Computed values

Formula; Symmetry; Case; Functional; Remark; γ_eng at τ_peak [%]
In1 N1; P6_3mc; wurtzite, (10-10)[-12-10] shear, all other stress components relaxed; r2SCAN meta-GGA; not checked against measurements; 24.5
Al1 C1 Ti2; P6_3/mmc; MAX phase, (0001)[1-100] shear, other stresses relaxed; r2SCAN meta-GGA; not checked against measurements; 11.5